Simulation summary

crystal	space group	case	functional	remark	isotropic ¹¹⁵In hyperfine coupling a [MHz]	axial ¹¹⁵In hyperfine coupling b (A∥ = a + 2b) [MHz]
bixbyite In2O3	Ia-3	Br(O), charge +2, spin 1/2, about C1 symmetry, nucleus: In with 5 O at 2.06 to 2.22 Å and 1 Br at 2.97 Å, 5.12 Å from the atom with the most spin	HSE06 hybrid DFT	the isotropic part lacks core polarization	-45.5	2.23